Calculated properties

According to r2SCAN+rVV10//rev-vdW-DF2, the reaction HCOOH* → CHOH* + O* on Mo(110) precovered with 5.3 I per nm² (1.12 nm² cell) (remark: the same calculation in rev-vdW-DF2 missed its lab check on clean surfaces' barriers; any barrier to entering the layer is left out) has an apparent activation energy relative to the gas-phase reactant of -0.92 eV.
At the optB88-vdW//rev-vdW-DF2 level, the reaction NiCp2* → Ni(cyclo[CCHCHCHCH])(Cp)* + H* on Ni/Si-terminated NiSi(111) precovered with 7.8 Ni per nm² (1.54 nm² cell) (remark: the same calculation in rev-vdW-DF2 missed its lab check on clean surfaces' barriers; the barrier may be far too high, as the path may not begin at the reactant's lowest pose) shows an apparent activation energy relative to the gas-phase reactant of -1.94 eV.